DFT results

Calculations on S substituting for Ni at the metastable form of the coincidence interface of Si-terminated NiSi2(111) with O-terminated α-quartz SiO2(0001) (A = 0.88 nm² per solute, coincidence lattice of 7:4 surface meshes, azimuthal rotation 19.1°, SiO$_{2}$ strained by 2.4% and 2.4%) with r2SCAN (remark: not checked against measurements; an idealized interface, with no sites tried inside the SiO2; the partner has distorted; the clean interface may be only metastable; the solute relaxes over 1 Å off that site) yield a solute segregation energy to the energetically preferred site from a substitutional site in bulk NiSi$_{2}$ (negative if bound) of -4.10 eV.

Calculations on B substituting for Si at the coincidence interface of Si-terminated NiSi2(111) with Ti-terminated TiN(111) (A = 0.88 nm² per solute, coincidence lattice of 7:12 surface meshes, azimuthal rotation 10.9°, TiN strained by -2.8% and -2.8%) with RPBE (remark: not checked against measurements; an idealized interface, with no sites tried inside the TiN) yield a solute segregation energy to the energetically preferred site from a substitutional site in bulk NiSi$_{2}$ (negative if bound) of -0.91 eV.

With r2SCAN, we obtain for Al-for-Si substitution at the Σ5 (210)[001] STGB of fluorite NiSi$_{2}$ (one segregated atom for every 1.30 nm² of boundary) (remark: not checked against measurements) a solute segregation energy to the energetically preferred site from a substitutional site in bulk NiSi$_{2}$ (negative if bound) of 0.04 eV.

With r2SCAN, we obtain for Si substituting for Ni at the coincidence interface of Si-terminated NiSi2(111) with Si-terminated 3C-SiC(111) (substituting for Ni 1.6 Å from the interface plane, one antisite atom per 1.13 nm², matched at 9:13 surface cells, rotated by 13.9°, SiC strained by 2.9% and 2.9%) (remark: not checked against measurements; an idealized interface, with no sites tried inside the SiC) an energy change on moving the solute from a substitutional site in bulk NiSi$_{2}$ to the segregation site of -0.27 eV.